Calculated properties

crystal	system	functional	remark	energy of the molecule beside the bond before it reacts (relative to the free gas and the empty glass) [eV]
vitreous As2Se3	reaction Se-Se + HF → Se-F + H-Se of one molecule with one Se-Se bond, scissile homonuclear Se–Se bond of 2.35 Å, picked for low TS energy, attacked Se bound to 1 Se and 1 As, leaving Se bound to 1 Se and 1 As at an angle of 92° to the bond	r2SCAN on r2SCAN+rVV10 geometries	not checked against measurements; a learned potential made the glass	-0.30
BPSG with an atomic ratio B:P:Si = 3:2:14 (modeled as Si28B6P4O75)	reaction P=O + H2 → P(H)-OH of one molecule with one P=O bond, at one 1.46 Å bond picked as typical, with the attacked P bonded to 4 O, and the double bond's O to 1 P	r2SCAN on r2SCAN+rVV10 geometries	not checked against measurements; the glass is a bond-switching model	-0.01
vitreous ZnSnO3	reaction Zn-O + H2O → Zn-OH + H-O of one molecule with one Zn-O bond, single representative site, bond length 2.06 Å, nearest neighbors 4 O for the attacked Zn and 3 Zn and 1 Sn for the leaving O, whose other bonds lie at 86°, 109° and 118° to the breaking bond	r2SCAN on r2SCAN+rVV10 geometries	not checked against measurements; a learned potential made the glass; other bonds change too; the search is unsure in glasses with a metal	0.95
vitreous GeS2	reaction S-S + HCl → S-Cl + H-S of one molecule with one S-S bond, typical single bond, r = 2.06 Å, attacked S (1 S, 1 Ge), leaving S (1 S, 1 Ge, 95° to the bond)	PBE0-D3(BJ) on r2SCAN+rVV10 geometries	not checked against measurements; a learned potential made the glass	-0.20
a-SiC:H (42 at.% H, Si40C44H60)	reaction Si-CH3 + H2S → Si-SH + CH4 of one molecule with one Si-CH3 bond, bond length 1.89 Å, site chosen for a low product, attacked atom Si (4 C), leaving atom C (3 H, 1 Si, at 104°, 109° and 122° to the bond)	PBE0-D3(BJ) on r2SCAN+rVV10 geometries	not checked against measurements; the glass is a bond-switching model	-0.15
amorphous Si44O66 (SiOₓ, x = 1.5)	reaction Si-O + NH3 → Si-NH2 + H-O of one molecule with one Si-O bond, attack on Si bonded to 3 O and 1 Si, at one 1.63 Å bond chosen for a low-energy TS, the leaving O linking 2 Si at 157°	rev-vdW-DF2 on r2SCAN+rVV10 geometries	not checked against measurements; the glass is a bond-switching model	-0.28
vitreous LaAlO3	reaction La-O + CH3OH → La-OCH3 + H-O of one molecule with one La-O bond, at a representative 2.68 Å La–O bond, with the attacked La coordinated by 6 O, and the leaving O by 1 Al and 3 La at 92°, 100° and 141° to that bond	rev-vdW-DF2 on r2SCAN+rVV10 geometries	not checked against measurements; a learned potential made the glass; other bonds change too; the search is unsure in glasses with a metal	2.04
vitreous InGaZnO4	reaction Zn-O + CH3OH → Zn-OCH3 + H-O of one molecule with one Zn-O bond, single representative site, bond length 1.99 Å, nearest neighbors 5 O for the attacked Zn and 3 Zn and 1 Ga for the leaving O, whose other bonds lie at 101°, 105° and 132° to the breaking bond	PBE0-D3(BJ) on r2SCAN+rVV10 geometries	not checked against measurements; a learned potential made the glass; other bonds change too; the search is unsure in glasses with a metal	3.51